amorphous indium gallium zinc oxide with an atomic ratio of In:Ga:Zn = 1:3:6, Zn atom (bonded to 4 O at 1.89 to 2.03 Å), pristine, quenched model 6; r²SCAN with semicore states (remark: such values missed their lab check; a learned potential made the glass); ⁶⁷Zn NMR quadrupolar coupling parameter C_Q: 21.3 MHz
ordered Hf$_{0.5}$Zr$_{0.5}$O$_2$ (Pc), W$_{Hf}$–Si$_{Hf}$, polar orthorhombic phase, Hf and Zr in alternate (001) planes, charge 0, spin 1, about C1 symmetry, nucleus: O with 1 W at 1.97 Å and 2 Zr at 2.01 to 2.11 Å, 1.97 Å from the atom with the most spin; PBEsol on HSE06 geometries; isotropic part of the ¹⁷O hyperfine tensor: 2.59 MHz; anisotropic ¹⁷O hyperfine coupling constant b (A∥ = a + 2b): -2.47 MHz; quadrupolar coupling constant χ of oxygen-17: -2.27 MHz; Voronoi atomic spin population ρ: 0.073 electrons
reaction CHNH$_2$* → CHNH* + H* on Al-terminated D023-ZrAl$_3$(110); rev-vdW-DF2 (remark: this method missed its lab check); activation energy (E$_a$) relative to the adsorbed reactant state: 0.93 eV
interstitial H in amorphous In2O3 (in cells of 150 atoms), Fermi energy at E$_C$, chemical potential set by ½H$_2$; DD-PBE0 (remark: a learned potential made the glass; not checked against measurements); standard deviation of the defect formation energy across sites (q = +1): 0.26 eV; standard deviation σ of the site-resolved formation energies at charge -1 (hydridic H only at charge -1): 0.38 eV
amorphous InGaZnO4 with 6.9 OH per nm², reaction O-H* + Si(OEt)4 → O-Si(OEt)3* + EtOH (first ligand exchange), 1.16 nm² cell; RPBE//r²SCAN+rVV10 (remark: r2SCAN+rVV10 missed its lab check on barriers; a more strongly bound state lies off this path; one patch of a glass that a learned potential made); ΔE‡ (largest minimum-to-saddle-point energy rise): 1.21 eV
amorphous Na2Si2O5, one triplet O2 molecule, at one cell's lowest site, centred 2.32 Å from the nearest atom of the undisturbed glass, closest contact O to Na 2.45 Å; rev-vdW-DF2 on r²SCAN+rVV10 geometries (remark: not checked against measurements; a learned potential made the glass; the search can miss sites where the gas takes an electron or reacts); E$_{sol}$ (vs. free gas, < 0 if bound): 0.21 eV
one F atom replacing one O atom in a-Ga$_2$O$_3$; HSE06 (relaxed in HSE06) (remark: a learned potential made the glass; not checked against measurements); spread (1σ) of the +1/-1 defect transition level over sites: 0.18 eV
orthorhombic TiSi$_2$ (Cmcm), silver diffusing by the vacancy mechanism, Si-site substitution plus Si vacancy, a < c < b cell convention; PBEsol on r²SCAN geometries (remark: not checked against measurements; activation energies built on it missed their lab check); migration energy along [100]: 0.72 eV; upper bound on E$_m$ for in-plane migration in (010): 0.72 eV; upper bound on the migration barrier for three-dimensional diffusion: 2.22 eV; highest saddle-point energy for solute jumps, relative to the most stable solute–vacancy pair: 0.72 eV
wurtzite GaN, Mg$_{Ga}$–Li$_{Ga}$, total magnetic moment 2 μB for q = +1 and 1 μB for q = 0; DD-r²SCAN (remark: the same atoms are lower as another defect; from an extrapolated curve; such barriers missed their lab check, and real ones can be far lower); E$_b$ (Marcus), electron capture, q = +1: 0.89 eV; height of the crossing point above the initial-state minimum in the configuration coordinate diagram, hole capture at q = 0: 0.01 eV; Marcus activation energy for hole capture by the defect in charge state 0: 0.01 eV
zinc-blende GaP (F$\bar{4}$3m), Te$_{P}$–Si$_{Ga}$, charge 0, atom: Si with 3 P at 2.29 Å and 3 Ga at 2.91 to 2.92 Å, part of the defect; r²SCAN ΔSCF (remark: such values missed their lab check; one k-point can split like atoms by about 0.3 eV; the frozen core may make Si's shifts 10 to 20% too large); Si 2p core-level binding energy shift relative to substitutional Si on the Ga site in charge state +1: -1.85 eV; initial-state component of the Si 2p XPS chemical shift, referenced to silicon substituting for gallium in the +1 charge state: -1.69 eV; core-hole screening contribution to the Si 2p binding-energy shift with respect to substitutional Si_Ga with charge +1: -0.16 eV
cubic GaAs, H$_{i}$–Se$_{As}$, charge +1, spin 1/2, about C3v symmetry, nucleus: Ga with 4 As at 2.44 to 2.45 Å, 6.82 Å from the atom with the most spin, mean of 3 alike; PBEsol on HSE06 geometries (remark: this charge is never the stable one; the isotropic part lacks core polarization); isotropic hf interaction constant a of ⁶⁹Ga: 38.6 MHz; axial hyperfine coupling constant b of ⁶⁹Ga (with A∥ = a + 2b): 3.12 MHz
WF$_6$ adsorbate on chlorinated α-Al$_2$O$_3$(0001) with σ(terminal Cl) = 5.1 nm⁻² and σ(bridging OH) = 5.1 nm⁻², coverage 0.73 per nm², reacted: WF6Cl (with Cl from the surface, on Al); ωB97M-V//r²SCAN+rVV10 (remark: not checked against measurements; other products may be lower); reaction energy for chemisorption from the gas, with reaction at the surface (negative = exothermic): -0.45 eV
reactant complex of the gas-phase reaction Ru(C2H5)Cp(CO)2 + Si(NH2)(OSiH3)3 → Ru(NH2)Cp(CO)2 + Si(OSiH3)3(CH2CH3), singlet; second reactant: a molecular model of an amino group on oxide; surface modeled: silicon oxynitride; PBE0-D3(BJ)//ωB97X-D3(BJ) (remark: not checked against measurements); relative enthalpy at 298 K (vs. separated reactants): -25.2 kJ/mol
bare tetragonal SrTiO3(001), TiO2-ended, ordered monolayer of the phosphonic acid C12H27O3P (R-PO(OH)2 → RPO3H* + H*, R = dodecyl, H* on a surface anion); optB88-vdW on rev-vdW-DF2 geometries (remark: not checked against measurements; a small difference, which magnifies errors; at one density or more, a proton has passed between the heads, so the equation gives their average form); incremental reaction energy per added molecule (3.30 → 4.95 nm⁻², negative if exothermic): -2.7 eV
near-interface Hf_Zn plus H in an a-Al$_2$O$_3$/a-InGaZn$_4$O$_7$ stack, 2.3 Å from interface 1 on the amorphous InGaZn$_4$O$_7$ side; DFT-r2SCAN (remark: one site in one model; its depth differs with its charge; not checked against measurements); binding energy with respect to atomic H (positive = exothermic binding) at E$_F$ = E$_V$ of amorphous InGaZn$_4$O$_7$: 3.82 eV; binding energy with respect to atomic H (positive = exothermic binding) at E$_F$ = E$_V$ + E$_g$/2 of amorphous InGaZn$_4$O$_7$: 3.16 eV; binding energy of H relative to a free H atom (positive if bound), Fermi level at the CBM of amorphous InGaZn$_4$O$_7$: 2.50 eV
amorphous SnO2, reaction Sn-O + H2 → Sn-H + H-O of one molecule with one Sn-O bond, at one 1.93 Å bond picked for a low transition state and for a low product, with the attacked Sn bonded to 5 O, and the leaving O to 2 Sn at an angle of 128° to the bond; r²SCAN+rVV10 (remark: this method missed its lab check on reaction energies; a learned potential made the glass; the search is unsure in glasses with a metal; reducing the cations instead may be far more favourable; the attacked bond doesn't fully break); energy of reaction from the separated gas molecule and glass, negative when energetically favored: -0.75 eV